Calculated properties

WF6 adsorbed on OH-terminated amorphous SiO2 (4.1 OH nm⁻²), non-dissociative adsorption, θ = 0.69 nm⁻²
functional: RPBE-D3//r2SCAN+rVV10
remark: the same calculation in r2SCAN+rVV10 missed its lab check; one small patch, and a learned potential made the glass; the surface is metastable, as it has a lower form; at best metastable, as a reacted form is lower in r2SCAN+rVV10
adsorption energy (negative if bound): -0.54 eV

an extra O atom in amorphous W36Si14N50, mean over cells, most stable site half filled in equilibrium with ideal triplet O2 gas
functional: PBEsol on rescaled r2SCAN geometries
remark: not checked against measurements; a learned potential made the glass
log10 of the gas pressure in bar (25 °C): -120.7
log10 of the gas pressure in bar (100 °C): -94.5
log10 of the gas pressure in bar (400 °C): -48.2

gas-phase electron-impact dissociative ionization e + FeOBr2 → FeOBr⁺ + Br + 2e
functional: PBE0-D3(BJ)//ωB97X-D3(BJ)
remark: not checked against measurements
thermochemical threshold energy at 0 K: 11.92 eV

gaseous Pt(O2CH)⁻, singlet, rearranged, anion of: (formato)platinum
functional: ωB97X-D3(BJ)
shortest Pt-O distance: 1.966 Å

polar orthorhombic (Pca21) ZrO2 with La on 12.5% of the cation sites and Nb on 12.5% of the cation sites, stress-free, one quasi-random Zr24La4Nb4O64 cell, single domain, axis 1 the long one and 3 along the polarization as counted from fluorite
functional: LDA
remark: not checked against measurements; uncertain, as one strain is very soft
piezoelectric constant d33: -3.1 pm/V
piezoelectric constant d31: -5.0 pm/V
piezoelectric constant d32: -2.7 pm/V
piezoelectric constant d15: -3.2 pm/V
piezoelectric constant d24: 19.4 pm/V

fluorinated wurtzite ZnO(10-10), with 11.9 F per nm², reaction Zn* + 2 F* + CF3COOH(g) → Zn vacancy + ZnF(CF3COO)(g) + HF(g) at a top Zn atom (originally bonded to 4 F and 1 O), 1.34 nm² cell
functional: r2SCAN+rVV10
remark: this method missed its lab check on which materials etch; the surface is metastable, as it has a lower form
overall reaction energy per atom removed: 2.63 eV

4H-CSi (space group #186), Pt_Si center, charge-state-specific ground-state geometry
functional: r2SCAN
remark: not checked against measurements
relaxation volume (charge -1, Fermi level at the valence band top): 7.9 Å³
relaxation volume (charge -1, Fermi level at the conduction band bottom): 7.5 Å³
slope of the formation energy with tensile biaxial strain in the (001) plane (charge -1, Fermi level at the valence band top): -161 meV/%
slope of the formation energy with tensile strain under uniaxial stress along [100] (charge -1, Fermi level at the valence band top): -65 meV/%

TaC (amorphous), no spin polarization, coordination shell cut off at Σr_cov + 0.45 Å
functional: r2SCAN
remark: a learned potential made the glass
mean C-C distance: 1.45 Å
mean C-Ta distance: 2.25 Å
mean Ta-Ta distance: 3.19 Å

O-site N dopant in amorphous InGaZnO (In/Ga/Zn = 10/1/1), site-averaged
functional: DD-PBE0
remark: a learned potential made the glass; not checked against measurements, and a related check on crystals missed; a single hole may be bound too weakly
transition level below conduction band (+1/0): 0.72 eV
transition level below conduction band (0/-1): 0.68 eV
transition level above valence band (+1/0): 2.03 eV
transition level above valence band (0/-1): 2.06 eV

Au3Lu (space group #59), r2SCAN cell and atomic positions, with b > c > a
functional: r2SCAN with spin–orbit coupling
ballistic conductance per area (across the (111) plane): 0.519 ×10¹⁵ S/m²

an adlayer of (CH3)3CN on Mo/Si-terminated tetragonal MoSi2(110), 1.25 nm² cell
functional: rev-vdW-DF2
work function (0.8 per nm²): 3.92 eV
mean Bader charge per adsorbate (0.8 per nm²): -1.39 e
work function (1.6 per nm²): 3.52 eV
mean Bader charge per adsorbate (1.6 per nm²): -1.39 e
work function (2.4 per nm²): 3.25 eV
mean Bader charge per adsorbate (2.4 per nm²): -1.42 e

amorphous In-Ga-Zn oxide (In:Ga:Zn = 2:1:1), Ga atom (bonded to 5 O; 1.96 Å from the defect) at an O vacancy (charge +2; the missing O was bonded to 1 In, 1 Ga and 2 Zn; nearest metals Zn at 1.9 Å, Ga at 2.0 Å, In at 2.0 Å, Zn at 2.7 Å and Zn at 3.7 Å)
functional: LAK on r2SCAN geometries
remark: such values missed their lab check; a learned potential made the glass; includes a lasting rearrangement of the glass
quadrupole coupling C_Q of ⁷¹Ga: 27.1 MHz

gaseous Mo(CO)2(NO), name: dicarbonyl(nitrosyl)molybdenum
functional: ωB97M-V//ωB97X-D3(BJ)
Mo 4d share of the extra electron's orbital in the relaxed anion: 30 %
O 2p share of the extra electron's orbital in the relaxed anion: 26 %
N 2p share of the extra electron's orbital in the relaxed anion: 17 %
C 2p share of the extra electron's orbital in the relaxed anion: 12 %
share of the extra electron's orbital in the relaxed anion that lies outside the free atoms' occupied shells: 7 %
root-mean-square radius of the extra electron's orbital in the relaxed anion: 2.1 Å

one F atom replacing one O atom in amorphous In-Ga oxide (In:Ga atomic ratio 2:1), O site with d(O–Ga) = 1.84 Å and d(O–In) = 2.11, 2.20 Å in the defect-free cell, ε_F at CBM, μ = ½E(F2) and ½E(O2)
functional: r2SCAN
remark: a learned potential made the glass; not checked against measurements; one site in one model
formation energy (charge +1): -1.17 eV
formation energy (charge -1): 1.12 eV

anatase cell of 12 TiO2 units in which magnesium replaces 1 of the titanium atoms and 1 oxygen atom is missing, minimum-energy configuration among those examined, symmetry P1, at zero applied stress
functional: r2SCAN+rVV10
remark: not checked against measurements
shortest lattice constant: 3.740 Å
middle lattice constant: 3.820 Å
longest lattice constant: 9.741 Å
volume per formula unit: 34.80 Å³
largest displacement from an ideal site: 1.23 Å

clean Si0.5Ge0.5(001)-2×1, strained to the lattice of Si (−2.0%), reaction SiH3CH3(g) → SiH2CH3* + H* (dissociative adsorption; SiH2CH3 goes to the Si atom and H to the Ge atom) at the two atoms of one dimer (bare Si and bare Ge), 2.36 nm² cell
functional: r2SCAN+rVV10
remark: this method missed its lab check on barriers; one random arrangement of the alloy
activation barrier (from the adsorbed state): 0.52 eV
transition-state energy (relative to the separated reactants): 0.02 eV
reverse barrier: 1.98 eV
overall barrier (largest rise from any state to a later one): 0.52 eV

pair of neutral B and Al atoms in vacuum, state: lowest found, energy reference: free atoms
functional: scalar-relativistic PBE0
remark: not checked against measurements
interaction energy (0.3 Å apart): 746.1 eV
interaction energy (0.35 Å apart): 531.9 eV
interaction energy (0.4 Å apart): 384.3 eV
interaction energy (0.45 Å apart): 281.5 eV
interaction energy (0.5 Å apart): 209.4 eV
interaction energy (0.6 Å apart): 121.7 eV

second intermediate in the aqueous cleavage of the Ge-Si bond of Ge(OH)2F-SiH3 (a cluster model of SiGe) by F⁻, 3 further explicit waters, etchant at 1 mol/L, associative path; at this point: with the bond broken and a new group on the center
functional: B3LYP-D4/C-PCM
Ge-Si distance (bond to the leaving group): 4.103 Å

perovskite SrZrO3, (111) film at +2% biaxial strain, space group P21/c, pseudocubic axes a ≤ b ≤ c
functional: LDA
remark: not checked against measurements
lattice constant a: 4.083 Å
lattice constant b: 4.083 Å
lattice constant c: 4.092 Å
volume per formula unit: 68.16 Å³
mean bond angle at the anions that join octahedra: 154.8 degrees
largest deviation of a cell angle from 90°: 1.5 degrees

wurtzite AlN with Mg on 16.7% of the cation sites and Ta on 8.33% of the cation sites, (0001) film at 0% biaxial strain, one quasi-random Al36Mg8Ta4N48 cell, single domain
functional: r2SCAN
remark: not checked against measurements
piezoelectric constant e33: 1.75 C/m²
piezoelectric constant e31: -0.55 C/m²
piezoelectric constant e15: -0.26 C/m²
piezoelectric constant e31,f of a clamped film: -1.22 C/m²

an adlayer of NH2 on Si-terminated tetragonal WSi2(112), 1.24 nm² cell
functional: r2SCAN+rVV10//rev-vdW-DF2
remark: not checked against measurements; the surface itself rearranges; may be far too high, as forms that rebuild the surface were set aside
mean formation energy per adsorbate (16.9 per nm², against NH3(g) and H2(g)): -0.23 eV

polar orthorhombic (Pca21) Hf0.5Zr0.5O2 with Ca on 3.12% of the cation sites and compensating vacancies on 1.56% of the O sites, (001) film at +2% biaxial strain, one quasi-random Zr16Hf15CaO63 cell, single domain, axis 1 the long one and 3 along the polarization as counted from fluorite
functional: PBEsol
remark: not checked against measurements
elastic constant C11: 256 GPa
elastic constant C22: 346 GPa
elastic constant C33: 336 GPa
elastic constant C23: 107 GPa
elastic constant C13: 79 GPa
elastic constant C12: 81 GPa

gas-phase dissociative ionization e⁻ + GeMe3(NMe2) → GeMe3 + NMe2⁺ + 2 e⁻
functional: ωB97M-V//ωB97X-D3(BJ)
remark: not checked against measurements; a ground state's spin is unsure; the ion is taken intact, though it has a lower isomer
thermochemical threshold energy at 0 K: 12.05 eV

Al3Nb (space group #139), H substituting for Al in an off-center position, Al site, Wyckoff position 4d, Al3Ti-type (D0_22)
functional: PBEsol
remark: not checked against measurements
formation energy relative to that of H's most stable site (extreme Al-rich limit, where a native defect costs no energy): 2.42 eV
formation energy relative to that of H's most stable site (extreme Nb-rich limit, where a native defect costs no energy): 1.13 eV
formation energy relative to that of H's most stable site (chemical potentials midway between their two extremes): 1.64 eV

reaction Ru(Me-amd)(CO)* → Ru(CO)* + Me-amd* on Ru(0001), Me-amd: N,N'-dimethylacetamidinate
functional: r2SCAN+rVV10//rev-vdW-DF2
remark: the same calculation in rev-vdW-DF2 missed its lab check
activation barrier from the adsorbed reactant: 0.50 eV

low-density a-InGaZnO4 (ρ = 5.53 g/cm³), Ga atom (bonded to 4 O; 3.09 Å from the defect) at an O vacancy holding one H (charge +1; as H on metal; the missing O was bonded to 1 In, 1 Ga and 1 Zn; nearest metals Ga at 1.7 Å, Zn at 2.0 Å, In at 2.3 Å, Ga at 2.8 Å and Ga at 3.3 Å)
functional: r2SCAN
remark: such values missed their lab check; a learned potential made the glass; includes a lasting rearrangement of the glass
quadrupole coupling C_Q of ⁷¹Ga: 13.5 MHz
field-gradient asymmetry η: 0.37

bare rutile TiO2(110), ordered monolayer of the thiol C12H26S (R-SH → RS* + H*, R = dodecyl, H* on a surface anion), 1-molecule cell, 2.61 molecules/nm²
functional: BEEF-vdW on rev-vdW-DF2 geometries
remark: this kind of calculation missed its lab check; sensitive to the slab's thickness; such changes were mostly too negative
change in work function on coating (the step in the vacuum level, with no band bending): -0.68 eV

bare NiAl(110), reaction Hf(NMe2)4 → Hf(NMe2)3* + NMe2* (Hf(NMe2)4 = tetrakis(dimethylamido)hafnium) at a full inhibitor layer of aniline (bound by aniline → C6H6N* + ½ H2; 4.3 per nm²), 0.92 nm² cell
functional: optB88-vdW//r2SCAN+rVV10
remark: not checked against measurements; from a constrained structure, not a true saddle; its electronic state is in doubt; the inhibitors move aside, over an unknown barrier
transition-state energy (relative to the separated reactants): 3.85 eV
activation barrier (from the adsorbed state): 4.87 eV
shift of the transition-state energy by the inhibitor (inhibited less uninhibited surface, each at its best site): 5.45 eV

SiHN(C(CH3)(NCH3))(CH3)* → SiN(C(CH3)(NCH3))(CH3)* + H* on the Cu(111) surface
functional: rev-vdW-DF2
Si-H distance in the transition state (breaking bond): 1.90 Å
magnitude of the transition state's imaginary frequency (rigid slab): 343 cm-1
net Bader charge on the adsorbate in the transition state: 0.06 e
zero-point correction to the forward barrier: -0.07 eV

B3Mo3Ni (space group #63), r²SCAN geometry, a < b < c setting
functional: PBEsol + Boltzmann transport with a constant mean free path
remark: the same calculation in r2SCAN missed its lab check
apparent carrier density from the size of the mean Hall coefficient at 295 K: 3.09 ×10²² cm⁻³
Hall mobility at 295 K per nm of mean free path: 1.41 cm²/(V s)

CaF2 (space group Fm-3m), interstitial Ru
functional: r2SCAN with HSE06 band edges
remark: a lower state may be missing; less sure for a partly filled d or f shell; a charge may not be stable; an unsure finite-size correction; the host's gap may be too narrow
transition level above valence band (-3/-4): 9.25 eV
transition level below conduction band (-3/-4): 0.19 eV

a-In–Ga–Zn–O with cation ratio In:Ga:Zn = 1:3:6, O atom (bonded to 1 Ga and 2 Zn; 3.48 Å from the defect) at an O vacancy (charge +2; the missing O was bonded to 1 Ga and 3 Zn; nearest metals Zn at 2.1 Å, Ga at 2.3 Å, Zn at 2.5 Å, Zn at 2.6 Å and Zn at 3.1 Å)
functional: r2SCAN
remark: such values missed their lab check; a learned potential made the glass; includes a lasting rearrangement of the glass
quadrupole coupling C_Q of ¹⁷O: 5.41 MHz
field-gradient asymmetry η: 0.63